{"formula": "F on O's site in amorphous InGaZnO4 of low density (4.75 g/cm³)", "xc": "HSE06 (relaxed in HSE06)", "remark": "a learned potential made the glass; not checked against measurements", "standard deviation across sites of the reaction energy ΔE for V_O (q = 0) + ½F₂ → filled vacancy (q = +1) at E_F = E_CBM [eV]": 0.41}